Calculated properties

Measurements on WS2 (P63/mmc) find a band gap of 1.35 eV (2H, bulk).
Task: estimate the GW (G0W0 from PBE) result for tungstenite (WS2) [P6_3/mmc, No. 194].
Answer: calculated VBM–CBM gap 1.47 eV

Task: estimate the HSE06@PBE result for MgZnSn2O6 [Cm].
Answer: calculated VBM–CBM gap 3.35 eV